trigonal BiPoF (space group P$\bar{3}$m1) by r²SCAN+rVV10 → D$_{calc}$ 9.09 g cm⁻³, energy above the lowest-energy combination of other phases 133 meV per atom, E$_{coh}$ 3.10 eV per atom